According to DD-r2SCAN + one-dimensional multiphonon theory with HSE06 coupling, a Cl dopant on an As site in cubic GaAs (spin state with total moment 0 μB for defect charge +2 and 1 μB for defect charge +1) (remark: one charge is never the lowest (negative U); from an extrapolated curve; such values missed their lab check badly, and real capture can be far faster) has a direct multiphonon capture cross-section at 300 K (hole capture at charge +1) of 3e-19 cm².
At the DD-r2SCAN + one-dimensional multiphonon theory with HSE06 coupling level, a pair made of H at an interstitial site and a Ge dopant on a Si site in low quartz (SiO2) (spin state with total moment 1 μB for defect charge 0 and 0 μB for defect charge -1) (remark: it has rearranged away from the named sites; one charge is never the lowest (negative U); such values missed their lab check badly, and real capture can be far faster) shows a direct multiphonon capture cross-section at 300 K (electron capture at charge 0) of 7.9e-23 cm².
At the HSE06 + one-dimensional multiphonon theory level, a P dopant on an Al site in wurtzite AlN (spin state with total moment 0 μB for defect charge 0 and 1 μB for defect charge -1) (remark: one charge is never the lowest (negative U); such values missed their lab check badly, and real capture can be far faster) shows a direct multiphonon capture cross-section at 300 K (electron capture at charge 0) of 1.1e-17 cm², a direct multiphonon capture cross-section at 150 K (electron capture at charge 0) of 5.1e-19 cm², a direct multiphonon capture cross-section at 450 K (electron capture at charge 0) of 6.2e-17 cm², a direct multiphonon capture coefficient at 300 K (electron capture at charge 0) of 2.3e-10 cm³/s and an activation energy of the capture cross-section near 300 K (electron capture at charge 0) of 0.12 eV.
At the HSE06 + one-dimensional multiphonon theory level, a Pd dopant on a Ti site in rutile (TiO2) (spin state with total moment 1 μB for defect charge -1 and 2 μB for defect charge -2) (remark: a lower electronic state was found; depends on the cell's size; from an extrapolated curve; other routes probably dominate; such values missed their lab check badly, and real capture can be far faster) shows a direct multiphonon capture cross-section at 300 K (electron capture at charge -1) of 8e-18 cm², a direct multiphonon capture cross-section at 150 K (electron capture at charge -1) of 1.1e-17 cm², a direct multiphonon capture cross-section at 450 K (electron capture at charge -1) of 6.3e-18 cm², a direct multiphonon capture coefficient at 300 K (electron capture at charge -1) of 9.9e-11 cm³/s and an activation energy of the capture cross-section near 300 K (electron capture at charge -1) of -0.01 eV.
According to r2SCAN + one-dimensional multiphonon theory with HSE06 coupling, a Tc dopant on a Si site in beta-Si3N4 in P63/m, #176 (M_tot = 1 μ_B at q = -2, M_tot = 0 μ_B at q = -3, metastable state at q = -3) (remark: one charge is never the lowest (negative U); a lower electronic state was found; one charge would lose its carrier to a band; the repulsion is overstated; such values missed their lab check badly, and real capture can be far faster) has a direct multiphonon capture cross-section at 300 K (electron capture at charge -2) of 6.9e-23 cm².
According to r2SCAN + one-dimensional multiphonon theory with HSE06 coupling, a pair made of H at an interstitial site and a Ga dopant on a Si site in 4H-SiC (at the k site of Si, total magnetic moment 1 μ_B for q = -1 and 0 μ_B for q = -2) (remark: one charge is never the lowest (negative U); the pair isn't bound at some charges; such values missed their lab check badly, and real capture can be far faster) has a direct multiphonon capture cross-section at 300 K (electron capture at charge -1) of 4.6e-18 cm².
According to DD-r2SCAN + one-dimensional multiphonon theory with HSE06 coupling, Sb on Ga's site in beta-Ga2O3 in C2/m (on the Ga site with 6 O neighbours at a mean 2.00 Å, net spin 1 μB at charge +1 and 0 μB at charge 0) (remark: one charge is never the lowest (negative U); from an extrapolated curve; near or past the s-wave limit, so it only shows fast capture; such values missed their lab check badly, and real capture can be far faster) has a direct multiphonon capture cross-section at 300 K (electron capture at charge +1) of 2.1e-12 cm².
According to HSE06 + one-dimensional multiphonon theory, a pair made of H at an interstitial site and F at an interstitial site in wurtzite GaN (M_tot = 1 μ_B at q = +1, M_tot = 0 μ_B at q = 0, metastable state at q = 0) (remark: the same atoms are lower as another defect; other routes probably dominate; such values missed their lab check badly, and real capture can be far faster) has a direct multiphonon capture cross-section at 300 K (electron capture at charge +1) of 2.1e-18 cm², a direct multiphonon capture cross-section at 150 K (electron capture at charge +1) of 1.5e-18 cm², a direct multiphonon capture cross-section at 450 K (electron capture at charge +1) of 4e-18 cm², a direct multiphonon capture coefficient at 300 K (electron capture at charge +1) of 5.5e-11 cm³/s and an activation energy of the capture cross-section near 300 K (electron capture at charge +1) of 0.03 eV.
According to r2SCAN + one-dimensional multiphonon theory with HSE06 coupling, a Fe dopant on a Ge site in rutile GeO2 in P42/mnm, #136 (M_tot = 2 μ_B at q = 0, M_tot = 3 μ_B at q = -1, metastable state at q = -1) (remark: a lower electronic state was found; depends on where the coupling is taken; such values missed their lab check badly, and real capture can be far faster) has a direct multiphonon capture cross-section at 300 K (electron capture at charge 0) of 1.9e-18 cm².
At the DD-r2SCAN + one-dimensional multiphonon theory with HSE06 coupling level, an Y dopant on a Ca site in alpha-CaF2 (M_tot = 1 μ_B at q = 0, M_tot = 0 μ_B at q = -1, metastable state at q = 0) (remark: one charge is never the lowest (negative U); a lower electronic state was found; such values missed their lab check badly, and real capture can be far faster) shows a direct multiphonon capture cross-section at 300 K (electron capture at charge 0) of 5.3e-14 cm².
According to DD-r2SCAN + one-dimensional multiphonon theory with HSE06 coupling, Zr on Hf's site next to Zr on Hf's site in monoclinic HfO2 in P21/c (net spin 0 μB at charge 0 and 1 μB at charge -1) (remark: from an extrapolated curve; near or past the s-wave limit, so it only shows fast capture; such values missed their lab check badly, and real capture can be far faster) has a direct multiphonon capture cross-section at 300 K (electron capture at charge 0) of 1.2e-13 cm².
At the HISS + one-dimensional multiphonon theory with HSE06 coupling level, a Ni dopant on an Y site in cubic Y2O3 in Ia-3, #206 (Y sublattice position coordinated by 6 O atoms, mean separation 2.28 Å, total spin magnetization 2 μB (charge state -1), 1 μB (charge state -2), metastable state of the -2 defect) (remark: a lower electronic state was found; a real capture probably passes through an excited state; one vibration describes it poorly; other routes probably dominate; such values missed their lab check badly, and real capture can be far faster) shows a direct multiphonon capture cross-section at 300 K (electron capture at charge -1) of 4.7e-22 cm².
At the HISS + one-dimensional multiphonon theory with HSE06 coupling level, a pair made of a Sn dopant on a Ga site and a N dopant on an O site in InGaZnO4 in P2/m, #10 (with an ordered cation distribution, O site with local environment 2 Ga + 2 Zn, mean neighbour distance 2.03 Å, net spin moment 1 μB when the charge is +1 and 0 μB when it is 0, in a metastable geometry when it is 0) (remark: other routes probably dominate; depends on where the coupling is taken; such values missed their lab check badly, and real capture can be far faster) shows a direct multiphonon capture cross-section at 300 K (electron capture at charge +1) of 6.7e-16 cm².
At the r2SCAN + one-dimensional multiphonon theory with HSE06 coupling level, interstitial O in hexagonal La2O3 in P-3m1 (net spin 1 μB at charge +1 and 0 μB at charge 0) (remark: one charge is never the lowest (negative U); one charge would lose its carrier to a band; the host also self-traps holes; from an extrapolated curve; other routes probably dominate; such values missed their lab check badly, and real capture can be far faster) shows a direct multiphonon capture cross-section at 300 K (hole capture at charge 0) of 7.1e-21 cm².
At the HISS + one-dimensional multiphonon theory with HSE06 coupling level, interstitial C in C in Fd-3m, #227 (M_tot = 1 μ_B at q = -1, M_tot = 0 μ_B at q = -2, metastable state at q = -1) (remark: other routes probably dominate; such values missed their lab check badly, and real capture can be far faster) shows a direct multiphonon capture cross-section at 300 K (electron capture at charge -1) of 1.5e-21 cm².
According to DD-r2SCAN + one-dimensional multiphonon theory with HSE06 coupling, a Ba dopant on a Zr site in baddeleyite (ZrO2) (spin state with total moment 2 μB for defect charge +2 and 1 μB for defect charge +1) (remark: the same atoms are lower as another defect; the host also self-traps holes; from an extrapolated curve; such values missed their lab check badly, and real capture can be far faster) has a direct multiphonon capture cross-section at 300 K (hole capture at charge +1) of 1.5e-16 cm².